crystal	space group	method	result
Sc2Rh6P	Fm-3m	r2SCAN	bulk modulus B 202 GPa
tetragonal Sc5Ir4Cu intermetallic	P4/mmm	r2SCAN	Fermi-level DOS projected onto Sc 3d orbitals (per eV per Sc atom) 0.26; Fermi-level DOS projected onto Ir 5d orbitals (per eV per Ir atom) 0.13; Fermi-level DOS projected onto Cu 3d orbitals (per eV per Cu atom) 0.11
tetragonal SrY2Ag3 intermetallic	P4/mmm	r2SCAN	CIELAB lightness 68; CIELAB a* 8; color parameter b* 2; C*ab 8
orthorhombic C4H11NO2S	Pmn21	r²SCAN+rVV10	valence-band separation Ev1 − Ev2 0.18 eV
Ra2Cu3O4Cl2	I4/mmm	HSE06	calculated minimum direct energy gap 2.99 eV
monoclinic thallium thorium telluride (Tl2ThTe3)	C2/m	r²SCAN+rVV10	5s orbital population per Te atom (occupied states) 1.7; mean energy of the filled tellurium 5s states measured from the valence band edge -10.51 eV; 5p orbital population per Te atom (occupied states) 4.4; mean energy of the filled tellurium 5p states measured from the valence band edge -1.99 eV
PuCm2O6	P-3m1	r²SCAN+U	E_form -3.32 eV atom⁻¹
Ba3Cu2Si4	C2/m	r2SCAN	free-carrier plasma energy without interband screening 2.78 eV; minimum unscreened ħω_p over polarizations 1.60 eV; lowest plasmon energy 11.12 eV; solar absorptance αs (opaque) 58 %; T_vis of a 10 nm film 46 %; spectral width of the hyperbolic regime 0.00 eV
orthorhombic NiRh3 intermetallic	Pmmm	r2SCAN	free-carrier plasma energy without interband screening 6.72 eV; minimum unscreened ħω_p over polarizations 6.12 eV; lowest plasmon energy 9.03 eV; plasmonic figure of merit −ε′/ε″ at 633 nm 1.1; solar absorptance αs (opaque) 19 %; T_vis of a 10 nm film 11 %
monoclinic LuTlGeS3	P21/m	r²SCAN+rVV10	shear elastic modulus 19.6 GPa; Young's modulus (Y) 49.6 GPa; lateral contraction ratio ν 0.27; volumetric mass density 5.98 g/cc; bulk modulus 34.3 GPa; universal elastic anisotropy index 1.1
orthorhombic Cs8Sb2Se	Immm	r²SCAN+rVV10	energy above the hull (EAH) 14 meV atom⁻¹; E_coh per atom 2.09 eV atom⁻¹; volumetric mass density 4.39 g/cc; heat of formation with spin-orbit effects included -0.768 eV atom⁻¹
monoclinic SnHgAg2Te2Se2	C2	HSE06	calculated bandgap 0.45 eV
hcp lead	-	r2SCAN	6s orbital population per Pb atom (occupied states) 1.8; barycentre of the filled part of the Pb 6s band referenced to the Fermi energy -8.17 eV; 6p orbital population per Pb atom (occupied states) 2.1; barycentre of the filled part of the Pb 6p band referenced to the Fermi energy -2.70 eV
Ce6Mg23P	Fm-3m	r2SCAN	mean Bader atomic volume of cerium 28.3 Å^3; mean Bader atomic volume of magnesium 24.7 Å^3; mean Bader atomic volume of phosphorus 30.3 Å^3
monoclinic SrCCl	C2/m	r²SCAN with spin–orbit coupling	valence-band spin-splitting energy 0.00 meV; linear-in-k valence-band spin-splitting parameter 0.00 eV Å; spin splitting ΔCB 0.00 meV; spin-splitting coefficient αCB 0.00 eV Å
MgV4Ru5	P4/mmm	r2SCAN	reflectance at a wavelength of 450 nm 64 %; reflectance at a wavelength of 550 nm 63 %; reflectance at a wavelength of 633 nm 62 %; reflectance at a wavelength of 650 nm 62 %
rhombohedral La3Pd8Au intermetallic	R3m	r2SCAN	closest Pd–Pd contact distance 2.70 Å; nearest-neighbour La–Pd distance 3.01 Å; nearest-neighbour Pd–Au distance 3.04 Å
monoclinic scandium hafnium zirconium arsenide (ScHf2ZrAs4)	P2/m	r2SCAN	Fermi-level DOS projected onto Sc 3d orbitals (per eV per Sc atom) 0.46; Fermi-level DOS projected onto Hf 5d orbitals (per eV per Hf atom) 0.68; Fermi-level DOS projected onto Zr 4d orbitals (per eV per Zr atom) 0.91; Fermi-level DOS projected onto As 4s orbitals (per eV per As atom) 0.008; Fermi-level DOS projected onto As 4p orbitals (per eV per As atom) 0.11
tetragonal Co2RhAl3 intermetallic	P4/mmm	r2SCAN	calculated bandgap 0.00 eV
tetragonal rubidium potassium zinc fluoride (Rb2KZn2F7)	I4/mmm	r2SCAN	mean Bader atomic volume of rubidium 24.4 Å^3; mean Bader atomic volume of potassium 17.6 Å^3; mean Bader atomic volume of zinc 8.4 Å^3; mean Bader atomic volume of fluorine 14.1 Å^3
cubic calcium phosphide (Ca3P2)	Ia-3	r²SCAN+rVV10 shifted to the HSE06 gap	zero-frequency electronic refractive index 2.40; optical permittivity ε_opt 5.75; n(589 nm) 2.69; direct absorption onset at α = 1 μm⁻¹ 2.69 eV; calculated E_onset − Eg 0.10 eV; direct absorption onset at α = 10 μm⁻¹ 2.90 eV
Sr3In7Ga2	Cmmm	r2SCAN	average Bader charge of Sr 1.34 e; average Bader charge of In -0.41 e; average Bader charge of Ga -0.58 e
monoclinic Tl2KSeF	P21/m	r²SCAN+rVV10 shifted to the HSE06 gap	refractive index at 589 nm for light polarized along c 2.72; refractive index along the b axis at 589 nm 3.39; index of refraction along a at a wavelength of 589 nm 3.50
wurtzite beryllium sulfide	-	r2SCAN	Vzz at the Be nucleus 0.01 ×10²¹ V/m²; EFG asymmetry parameter η at the Be site 0.00; magnitude of e²qQ/h at the Be site 0.013 MHz; max. NQR freq. (Be) 0.006 MHz; Vzz at the S nucleus 0.44 ×10²¹ V/m²; EFG asymmetry parameter η at the S site 0.00